First-principles data

SnSe, two-dimensional (2D) nanosheet by DFT-r2SCAN => valence band maximum below the vacuum level 4.27 eV
SnPbSSe, two-dimensional (2D) nanosheet by DFT-HSE06 (remark: doubtful) => valence band maximum below the vacuum level 3.78 eV
SnSSe, two-dimensional (2D) nanosheet by SCAN (remark: doubtful) => valence band maximum below the vacuum level 6.38 eV
In$_6$Se$_5$S, two-dimensional (2D) nanosheet, -1.2% biaxial strain in its plane by DFT (LDA) => valence band maximum below the vacuum level 6.37 eV